Computed values

We ran DFT (r2SCAN) on ZnAl3GeN5 in P2221 and found that its theoretical minimum direct band gap is 2.93 eV. When trigonal Mg2ScLaLi2Sb4 in P-3m1 (temperature: 300, bands: hse06, doping: 20) is calculated with Boltzmann transport at a constant relaxation time (r2SCAN's bands fitted to HSE06's, with spin-orbit coupling), the n-type Seebeck coefficient S (CRTA, n = 10²⁰ cm⁻³, T = 300 K) is -186 μV K⁻¹, the inertial (conductivity) effective mass at 300 K with 10²⁰ electrons/cm³ is 0.52 m0, the n-type N_v*K* at 300 K and a carrier density of 10²⁰ cm⁻³ is 7.4, the n-type PF_max (300 K, τ = 10 fs) is 20.2 μW/(cm K²), the n-type PF_max (best axis, 300 K, τ = 10 fs) is 30.4 μW/(cm K²) and the best-to-worst-axis S²σ ratio at 300 K, at the electron concentration that maximises the best-axis S²σ is 591.8. We ran DFT (r2SCAN) on the hexagonal KF (10-10) surface in P63/mmc and found that its VBM depth below vacuum is 5.48 eV. Experiment gives KF (Fm-3m) an ionisation energy of 10.44 eV (photoelectric threshold). When trigonal Nb2Zr in P-3m1 is calculated with DFT (r2SCAN), the formation enthalpy is 0.07 eV atom⁻¹. When cubic NaCs2As3O9 in P213 is calculated with DFT (r2SCAN), the magnetization M is 0.00 μB per atom. When orthorhombic Bi3Pb5 in Cmmm is calculated with r2SCAN+rVV10, the volumetric mass density is 11.18 g cm⁻³, the energy above the convex hull of competing phases is 52 meV atom⁻¹, the crystal binding energy relative to isolated atoms is 2.84 eV atom⁻¹ and the density of states at the Fermi level is 0.52 per eV per atom. When Gd2O3 in R-3c is calculated with DFT (r2SCAN), the volumetric mass density is 7.87 g cm⁻³, the energy above the convex hull of competing phases is 49 meV atom⁻¹ and the crystal binding energy relative to isolated atoms is 6.99 eV atom⁻¹. As measured, Gd2O3 (cubic, Ia-3) has a density of 7.41 g/cm³. When B3 ZnO (temperature: 300, grain: 20) is calculated with Boltzmann equation in r2SCAN, the r2SCAN BTE lattice thermal conductivity at 300 K, averaged over x, y and z is 52.98 W/(m·K), the 300 K lattice thermal conductivity (LTC) in the lowest-κ direction from r2SCAN Boltzmann transport calculations is 52.98 W/(m·K), the highest-to-lowest directional ratio of lattice thermal conductivity κ_l at 300 K obtained by solving the BTE with r2SCAN force constants is 1.00, the average relative linewidth ⟨Γ/ω⟩ at 300 K from the r2SCAN phonon Boltzmann equation is 0.72 %, the r2SCAN BTE coherent share of κ_lat at 300 K is 0.50 % and the average lattice thermal conductivity at 300 K for a grain size of 20 nm (r2SCAN) is 11.7 W/(m·K). In experiments on ZnO (wurtzite, P63mc), the thermal conductivity is 0.54 W/(cm K) (300 K). When trigonal Co3Fe2Mn in P-3m1 is calculated with DFT (PBEsol), the ρ_ph(300 K) along the most conductive axis is 3.57 μΩ·cm, the mean spin polarization of the phonon-limited electrical conductivity is 75 %, the magnitude of the average transport spin polarization (electron–phonon scattering only) is 75 % and the maximum spin polarization of the phonon-limited current over all directions is 82 %. We ran r2SCAN+U on monoclinic V3Ga2O8 in C2/c and found that its bulk modulus is 169 GPa. We ran Boltzmann equation in r2SCAN+U on rhombohedral NiZnO2 in R-3m (temperature: 300) (remark: without scattering by spins) and found that its κ_l,avg at T = 300 K from r²SCAN+U is 12.3 W/(m·K), its minimum over directions of the lattice thermal conductivity κ_l at 300 K from Boltzmann transport using r2SCAN with a Hubbard U correction is 12.32 W/(m·K) and its ratio of maximum to minimum directional lattice thermal conductivity at 300 K from the Boltzmann transport equation with r2SCAN+U is 1.00. We ran DFT (PBEsol) on rhombohedral Y6Li2N7 in R-3m and found that its bulk modulus is 146 GPa. We ran r2SCAN with the gap of HSE06, with independent particles on rhombohedral AlYH6 in R-3m and found that its imaginary refractive index k of the film at 193 nm is 1.78 and its optical constant n of the film at a wavelength of 193 nm is 1.84. When rhombohedral Sc2Ca2N3 in R-3m is calculated with DFT (r2SCAN), the bulk modulus is 80 GPa. When RbTlGa2Te3 in P2/m is calculated with r2SCAN+rVV10, the volumetric mass density is 5.59 g cm⁻³, the energy above the convex hull of competing phases is 20 meV atom⁻¹ and the crystal binding energy relative to isolated atoms is 2.99 eV atom⁻¹. When CsCl-type TlMg is calculated with DFT (r2SCAN), the minimum plasma energy over polarizations is 9.35 eV, the ratio of the second-largest to the largest principal plasma energy is 1, the fraction of incident solar radiation absorbed by a flat surface is 14 %, the light transmittance τ_v of a layer of thickness 10 nm under daylight illumination is 46 %, the −Re(ε)/Im(ε) at a wavelength of 633 nm is 6.52 and the reflectivity R(λ = 633 nm) is 93 %. When LaNiGa2 in Cmcm is calculated with phonons alone in r2SCAN, at 300 K, the electron MFP at 300 K from r²SCAN is 2.4 nm. We ran DFT (r2SCAN) on hexagonal Be3Mn in P63/mmc and found that its formation enthalpy is -0.10 eV atom⁻¹. We ran G₀W₀@r2SCAN on tetragonal TaSiAs in P4/nmm and found that its G0W0 electron lifetime at 2 eV is 12.5 fs, its inelastic mean free path (IMFP) of 2 eV electrons from G₀W₀ is 6.0 nm, its inelastic mean free path (IMFP) of 5 eV electrons from G₀W₀ is 1.3 nm, its G0W0 hole lifetime at 2 eV is 13.0 fs and its inelastic scattering length of holes at 2 eV in the G0W0 approximation is 6.8 nm. When TiVO3 in R-3 (temperature: 600) is calculated with Boltzmann equation in the hybrid HSE06 (remark: without scattering by spins), the orientation-averaged phonon thermal conductivity at 600 K calculated with the HSE06 hybrid functional is 6.5 W/(m·K), the lattice thermal conductivity along the least conductive direction at 600 K (BTE, HSE06) is 6.28 W/(m·K) and the ratio of largest to smallest principal lattice thermal conductivity at 600 K from the phonon Boltzmann equation at the HSE06 level is 1.10. When the (101) surface of Ti4Ge3SiO16 in P-42m is calculated with DFT (r2SCAN), the specific surface energy is 1.03 J/m2. We ran DFT (r2SCAN) on rhombohedral PtLa4CTe2 in R-3m and found that its volumetric mass density is 7.26 g cm⁻³, its energy above the convex hull of competing phases is 88 meV atom⁻¹, its crystal binding energy relative to isolated atoms is 5.44 eV atom⁻¹ and its density of states at the Fermi level is 0.19 per eV per atom. We ran DFT (r2SCAN) on the monoclinic ZnRh8GeSi2 (013) surface in Pm and found that its specific surface energy is 1.94 J/m2. When Sm2Zr2O7 in Fd-3m is calculated with DFT (r2SCAN) (remark: 4f moments left out), the magnetization M is 0.00 μB per atom.